DFT results

The (0001) surface of In2Te2Se (R-3m) was studied in r2SCAN, where its surface energy per unit area equals 0.04 J m⁻².
Within r2SCAN, rhombohedral intermetallic ScZrNbAl3(11-23) (R3m) is found to have a surface energy per unit area of 1.75 J m⁻².
Within r2SCAN, the (210) surface of Sr2ScAsO6 (Fm-3m) is found to have a surface energy per unit area of 1.43 J m⁻².
The (103) surface of Pt2PbSb (Pmmn) was studied in PBEsol, where its surface energy per unit area equals 0.80 J m⁻².
The (110) surface of TiMnCo (Cmcm) was studied in r2SCAN, where its surface energy per unit area equals 2.24 J m⁻².
Within r2SCAN, monoclinic BeAl2SiN4(010) (Pc) is found to have a surface energy per unit area of 1.87 J m⁻².
Within r2SCAN, rhombohedral Ta2IrPtGaGe(01-15) (R3m) (remark: may be polar) is found to have a surface energy per unit area of 2.48 J m⁻².
The (102) surface of SrCu2Si2 (I4/mmm) was studied in PBEsol, where its surface energy per unit area equals 1.16 J m⁻².